DFT results

Mg2HgZn2Te5 (No. 119) | MN15 | calculated smallest direct gap 2.699 eV
Mg3Hg5S8 (R3m) | DFT (r2SCAN) | density 5.585 g/cm³ | mean distance to the nearest neighbour 2.501 Å | lattice constant a 4.130 Å | lattice constant c 80.43 Å | mean distance from the Hg site to its 4 nearest neighbours 2.559 Å
CeFeSi2 (No. 63) | MGGAC | density of states within about 0.2 eV of the Fermi level 1.161 states/eV per atom
Cu2RhBr6 (No. 148) | HSE06+D3(BJ) | largest spin moment on one atom 0.255 μB